Cd₂ZnSSe₂ (Cmc2₁) by GGA-PBEsol -> formation enthalpy -0.62 eV atom⁻¹
MnCo₂Ni₉ (I4/mmm), I4/mmm site ordering, fraction of unlike pairs = 67% by GGA-PBEsol -> energy relative to the ordered P4/mmm structure -3.404 meV per atom, Voigt-Reuss-Hill Poisson ratio ν_VRH 0.287, polycrystalline longitudinal elastic wave velocity v_l 6.366 km s⁻¹, aggregate shear-wave velocity V_S 3.481 km s⁻¹, θ_D from elastic constants 526.7 K
Cd₄N₂Se (Cmcm) by r2SCAN meta-GGA -> near-Fermi-level density of states (DOS, window half-width ≈ 0.4 eV) 0.084 states/eV per atom
Zr₂InN MAX phase, under biaxial strain of +1.6% in the (0001) plane by r2SCAN meta-GGA -> lattice constant a 3.346 Å, unit-cell edge length c 14.70 Å, ρ_calc 7.252 g/cm^3, average nearest-neighbor distance 2.496 Å, minimum first-shell distance around N 2.287 Å, longest N–X distance (X = first-shell neighbor) 2.287 Å; vs expt.: unstrained Zr2InN (MAX phase, P63/mmc): a = 3.27, c = 14.83 Å; unstrained Zr2InN (hexagonal, P63/mmc): density = 7.53 g/cm³ (X-ray density)
AgCuAu₃Sn₃ (P3m1) by PET-OMat-S (machine-learned potential) -> C44 25.84 GPa, Voigt-Reuss-Hill Poisson ratio ν_VRH 0.404
BaSrPb2Se4 (P2/m) by SOGGA -> bulk modulus B_0 49 GPa
SrCu2O2 (I41/amd), -1% biaxial strain in the (001) plane by GGA-PBEsol -> m_h* (harmonic average over directions) 0.664 m_0, ΔE vs. the undeformed cell 1.088 meV per atom, average in-plane stress (σ_xx + σ_yy)/2 (tensile > 0) -1.038 GPa
LiAg₄ (Immm) by optPBE-vdW -> V/N 17.5 Å³/atom
CaAl₂S₄ (I422), uniaxially strained by -1.6% along [100] by GGA-PBEsol -> unit-cell edge length c 5.866 Å, ρ_calc 2.507 g/cm^3, average nearest-neighbor distance 2.363 Å, minimum first-shell distance around Ca 2.973 Å, longest Ca–X distance (X = first-shell neighbor) 3.041 Å, average strain perpendicular to the loading direction 0.465 %
Co₅CuTi₆ (Cmmm), under biaxial strain of +2% in the (100) plane by GGA-PBEsol -> V/N 13.1 Å³/atom
MnPt₂Al (Cmmm) by GGA-PBEsol (remark: not the ground state) -> magnetic moment 1.02 μB/atom
ordered Mg₀.₁₂₅Zn₀.₈₇₅Te (I-42m) by HSE06 hybrid DFT -> calculated minimum direct band gap 2.295 eV